DFT results

ScY2LaO6 (P3m1) / LDA (VWN) / conduction-band effective mass 1.27 m_e
Al3InZn2O8 (R-3m) / DFT (PBE) / calculated direct band gap 3.023 eV
ordered MoTe1.5S0.5, ultrathin sheet, +1.2% biaxial strain in its plane / r2SCAN meta-GGA (remark: without LO-TO splitting) / ω_max(Γ) 370 cm^-1
beta-quartz silicon dioxide, -0.5% uniaxial strain along [0001] / DFT (PBE) / calculated E_gap 5.5 eV; vs measured: unstrained SiO2 (phase not stated): band gap 9.0 eV (300 K)
SnGeO2 (P4/nmm), +0.8% biaxial strain in the (001) plane / r2SCAN+rVV10 / atomic volume 16 Å³/atom
rock-salt sodium fluoride (Fm-3m), -0.75% biaxial strain in the (111) plane / DFT (PBEsol) / lattice constant a 4.613 Å / D_calc 2.841 g/cm3 / nearest-neighbor distance averaged over all atoms 2.307 Å / distance from sodium to the closest atom in its first coordination shell 2.307 Å / longest Na bond length in the first coordination shell 2.307 Å / out-of-plane strain normal to (111) 0.536 %; vs measured: unstrained NaF (Fm-3m): density 2.79 g/cm³ (293 K); unstrained NaF (cubic, Fm-3m): a = 4.62 Å
ordered Sn0.5Si0.5O2 (Cmmm), +2.4% biaxial strain in the (001) plane, other dimensions held / DFT-LDA / frequency of the lowest Γ-point optical mode (negative values denote imaginary frequencies) 128.7 cm^-1
Mn2AlAs3 (P-6m2), at 3 GPa / DFT (PBEsol) (remark: doubtful) / electronic DOS in a window of about ±0.2 eV centered on the Fermi energy 0.760 states/eV per atom / spin polarization near the Fermi level -30.87 %
ordered Cd0.5Mg0.5Cl2 (C2/m) / PET-OMAD-S+D3(BJ) (machine-learned potential) / atomic volume 22 Å³/atom
Sc3GaO6 (R3), +0.5% biaxial strain in the (0001) plane / PET-OMat-S (machine-learned potential) / atomic volume 12 Å³/atom
ordered W0.5Mo0.5Se2, ultrathin sheet, +2.25% uniaxial strain along a shortest lattice vector, other dimensions held / HSE06 hybrid DFT / calculated direct band gap 2.004 eV
TiPdGe2 (Pmm2) / MACE-MPA-0 (machine-learned potential) (remark: doubtful: it relaxed to a cell whose proportions differ from the given one's by over 8%) / formation enthalpy -0.4 eV/atom